Simulation summary

[ωB97X-D3(BJ)] gas-phase conversion of GaF₃ to Ga(SiH₃)F₂ via silylation by Si₂H₆ with release of SiH₃F: length of the new gallium–silicon bond in the first reaction product = 2.37 Å, Mayer bond order between the newly bonded Ga and Si atoms in the first product = 0.96, Hirshfeld atomic charge of gallium in product 1 = 0.57 e, Si-F distance (new bond, second product) = 1.61 Å, Mayer bond order of the second product's new silicon–fluorine bond = 1.06, q_Hirshfeld(Si) in product 2 = 0.43 e
[PBEsol] Ru [P6₃/mmc, hexagonal], N adatom on the (0001) surface, (01-19) vicinal slab, no reconstruction, alternating A/B steps, avg. terrace width 10.5 Å, coverage: 1 N per 8.1 Å of step, site: fcc at B step (close-packed, triangular microfacet), N-Ru bonds: 2 edge + 1 terrace: z − z(unrelaxed step edge) = 1.17 Å, lateral offset from the unrelaxed step edge toward the lower terrace = -0.60 Å, closest N-Ru contact = 1.90 Å
[HSE06] LuPt₂Si [Pnma, orthorhombic], r2SCAN-relaxed structure, c < b < a: ballistic conductance per unit area across the (111) plane = 0.325 ×10¹⁵ S/m²
[r2SCAN] baddeleyite-type HfO₂, H–O complex (Hᵢ–Oᵢ), net charge -1 e (remark: such values missed their lab check, which had only other elements; the frozen core may make Hf's shifts 10 to 20% too large): Hf 4f BE shift vs. the defect-free crystal in the initial-state approximation (single atom 2.4 Å from the defect centre, 3rd highest in value of 3 environments at this distance) = -0.28 eV, Hf 4f BE(defective) − BE(pristine), initial state only, single atom, 2nd highest value of 3 kinds of site at 2.4 Å from the defect centre = -0.14 eV, initial-state Hf 4f BE shift vs. pristine bulk (one atom at 2.4 Å from the defect center, highest-valued of 3 distinct environments there) = 0.16 eV, ΔEB(Hf 4f) relative to the perfect crystal (initial state, mean of 2 atoms 2.9 Å from the defect centre) = -0.18 eV, ΔEB(Hf 4f) w.r.t. perfect bulk (initial-state approx., 1 atom, 3.1 Å from defect center) = -0.28 eV
[r2SCAN] Gd-substituted m-phase Hf₀.₅Zr₀.₅O₂ (P21/c) with a Gd cation fraction of 18.8% and a compensating O-vacancy fraction of 4.69%, fully relaxed Hf₁₃Zr₁₃Gd₆O₆₁ supercell, one special quasi-random structure (remark: not checked against measurements): mean optical dielectric constant = 4.52
[PBEsol] B/Ta co-substituted anatase TiO₂ with 1 B and 1 Ta on the Ti sublattice per 8 f.u., stress-free P1 structure, lowest-energy arrangement identified, parent anatase axes, a ≤ b (remark: the same calculation in r2SCAN+rVV10 missed its lab check; the cell is polar, so this may be a frozen ferroelectric's response): soft-mode frequency (E ∥ a) = 116 cm⁻¹, soft phonon frequency for polarization along b = 147 cm⁻¹, soft-mode frequency along the c axis = 297 cm⁻¹, relative weight of the soft mode in the phonon part of the permittivity (E ∥ a) = 0.18, soft-mode fraction of the ionic dielectric constant along b = 0.11, relative weight of the soft mode in the phonon part of the permittivity (E ∥ c) = 0.13
[HSE06] bixbyite In₂O₃ [Ia-3, cubic], H–O complex (Hᵢ–Oᵢ), most favourable atomic arrangement for each defect charge (remark: not checked against measurements): charge-state +1 relaxation volume, Fermi level pinned to the valence band edge = 11.6 Å3, ΔV_rel (q = +1, EF = EC) = 17.6 Å3, lowest (most negative or least positive) strain derivative of the formation energy among defect orientations, (001) biaxial tension, charge state +1, Fermi level at the valence band maximum = -173 meV/%, upper bound over defect orientations of the formation energy change per unit tensile biaxial strain in the (001) plane, charge +1, Fermi level at VBM = -77 meV/%, lowest slope of formation energy vs. tensile strain among defect orientations, uniaxial stress along [110], charge +1, Fermi level at the valence band maximum = -65 meV/%, upper limit over orientations of the formation energy vs. tensile strain slope, uniaxial stress along [110], charge +1, Fermi energy at the valence band edge = -21 meV/%
[HSE06 ΔSCF] SiO₂/strained-Si₀.₇₅Ge₀.₂₅(110) (in-plane lattice constant of Si), Si atom (bonded to 4 O at 1.59 to 1.81 Å; 3.1 Å from the defect's centre; 5.0 Å into the amorphous SiO2 from the interface) at a Si dangling bond (backed by three O) (charge +1; 4.0 Å into the amorphous SiO2 from the interface) in a stack (remark: atoms' shifts narrowly missed their lab check; one small model of the interface; atoms move off their sites; the frozen core made Si's shifts 12% too large in test molecules): defect-induced shift in the Si 2p binding energy of the same atom = 1.47 eV
[PBE0-D3(BJ)//ωB97X-D3(BJ)] the reactant complex of the gas-phase protolysis NbCl5 + HCOOH → Nb(HCOO)Cl4 + HCl, singlet (remark: not checked against measurements): enthalpy relative to the separated reactants at 298 K = -72.6 kJ/mol
[transition-state theory on PBE0-D3(BJ)] the gas-phase reaction InCl2(NiPr2) → InCl2(NHiPr) + propene (remark: not checked against measurements): log10 k_uni (s⁻¹) in the high-pressure limit at 200 °C = -14.5, log10 k_uni (s⁻¹) in the high-pressure limit at 300 °C = -9.7, log10 k_uni (s⁻¹) in the high-pressure limit at 400 °C = -6.2
[PBEsol ΔSCF on r²SCAN geometries] α-quartz SiO₂, Zr–Li complex (Zr_Si–Liᵢ), charge +1, atom: Li with 4 O at 1.97 to 1.99 Å and 1 Si at 2.59 Å, part of the defect (remark: such values missed their lab check, which had only other elements): ΔEB(Li 1s) relative to Li_i (q = +1) = -0.27 eV
[r²SCAN ΔSCF on r²SCAN+rVV10 geometries] Mo(110) surface with a 1/2 ML (2×1) oxygen overlayer in threefold sites, S atom (in CH3O3S; bonded to 3 O and C) of reacted MeSO3H (split into CH3O3S (on Mo) and H (on O)), coverage = 0.89/nm2 (remark: its lab check passed, but had no case like this; other products may be lower): S 2p3/2 binding energy (referenced to the Fermi level, calibrated to one measured line) = 168.70 eV
[scalar-relativistic CCSD(T)] pair of neutral F and Ta atoms in vacuum, lowest state identified, spin-unrestricted SCF (remark: unlike r2SCAN's): net number of unpaired electrons at 0.9 Å = 2, net number of unpaired electrons at 1 Å = 2, net number of unpaired electrons at 1.1 Å = 2, net number of unpaired electrons at 1.2 Å = 2, net number of unpaired electrons at 1.3 Å = 2, net number of unpaired electrons at 1.4 Å = 2
[PBE0-D3(BJ)] gas-phase reaction HfCp(NMe2)3 → HfCpH(NMe2)2 + MeN=CH2 (remark: not checked against measurements): one-step enthalpy of the transition state relative to the reactants at 298 K = 196.6 kJ/mol, ΔS‡ (298 K, 1 bar), one step = -24 J/(mol K)
[HSE06-D3(BJ)//r²SCAN+rVV10] a-Si₃N₄ with 4.3 NH₂/nm² and 4.3 NH/nm², reaction Ru(chd)(CO)3 → RuC9H8O3(NH2)* (in which the surface's Si-N bond parts, with what it took from the surface in brackets; Ru(chd)(CO)3 = tricarbonyl(1,3-cyclohexadiene)ruthenium) at a full inhibitor layer of acetylacetone (enol) (bound by Hacac + NH2* → C5H7O2* + NH3; 3.4 per nm²), less one molecule per cell,, supercell area of 1.16 nm² (remark: not checked against measurements; its edge-sharing tetrahedra may be unusually reactive; one patch of a glass that a learned potential made; the slab has a lower form): final-state energy with products adsorbed, relative to reactants at infinite separation = 0.45 eV
[r²SCAN+rVV10] clean rhodium (111) surface, reaction BCl3 → BCl2* + Cl* (dissociative adsorption), surface supercell of 0.99 nm² (remark: r2SCAN+rVV10's magnetism here may be an artefact): transition-state interatomic distance of the B–Cl bond broken in the reaction = 2.21 Å, lower bound on the TS imaginary frequency = 175 cm⁻¹